initially bare Nb(110), after adsorbing 13.0 H per nm², 0.92 nm² cell by r2SCAN+rVV10 (remark: from a provisional projection) -> average H–Nb ICOHP of added H bonded to 3 Nb -1.66 eV, ICOBI-derived mean bond order of H–Nb bonds formed by added H having 3 Nb in the first coordination shell 0.25